AuGaCl4 (P-1, triclinic) by HSEsol -> calculated direct band gap 3.953 eV
NaSrHfNbO6 (F-43m, cubic) by WC -> enthalpy of formation -3.2 eV/atom